{"compound": "GaVO4", "space_group": "Cmcm", "method": "LDA", "bulk modulus B [GPa]": 109}
{"compound": "Mo1 Ta2 W3", "space_group": "Amm2", "method": "PET-OMat-S (machine-learned potential)", "bulk modulus B [GPa]": 252}
{"compound": "Al6 Cu1 Ti1", "space_group": "Fm-3m", "method": "PET-OMAD-S (machine-learned potential)", "bulk modulus B [GPa]": 76}
{"compound": "Cu2 Nb6 Ni1 Pt3", "space_group": "C2/m", "method": "PET-OMat-S (machine-learned potential)", "bulk modulus B [GPa]": 187}
{"compound": "Sr2PdPtSn6", "space_group": "Amm2", "method": "HSE06", "bulk modulus B [GPa]": 66}
{"compound": "C1 Mo3 N3 Nb1", "space_group": "P3m1", "method": "SevenNet-l3i5 (machine-learned potential)", "bulk modulus B [GPa]": 343}
{"compound": "LaY3GePTe2", "space_group": "Pm", "method": "PET-OMat-S (machine-learned potential)", "bulk modulus B [GPa]": 63}
{"compound": "Ir1 Si1 Y2", "space_group": "Amm2", "method": "HISS", "bulk modulus B [GPa]": 101}
{"compound": "Al7 As4 P3", "space_group": "R3m", "method": "PET-OMAD-S (machine-learned potential)", "bulk modulus B [GPa]": 74}
{"compound": "CsRb3Te2", "space_group": "P-4m2", "method": "SevenNet-l3i5 (machine-learned potential)", "bulk modulus B [GPa]": 11}
{"compound": "Co1 Ge2 Ni1 Si2", "space_group": "R-3m", "method": "SevenNet-0 (machine-learned potential)", "bulk modulus B [GPa]": 133}
{"compound": "As1 In4 P2 Sb1", "space_group": "I-42m", "method": "PET-OMAD-S (machine-learned potential)", "bulk modulus B [GPa]": 54}
{"compound": "Nb1 Pt4 Ta3", "space_group": "I4/mmm", "method": "PBEsol", "bulk modulus B [GPa]": 268}
{"compound": "Al1 Cd3 O6 Sc1", "space_group": "R3m", "method": "MACE-MPA-0 (machine-learned potential)", "bulk modulus B [GPa]": 125}
{"compound": "Ge1 Ir1 Ta1", "space_group": "F-43m", "method": "r2SCAN", "bulk modulus B [GPa]": 217}
{"compound": "Al1 In7 N4 P4", "space_group": "P3m1", "method": "PET-OMat-S (machine-learned potential)", "bulk modulus B [GPa]": 79}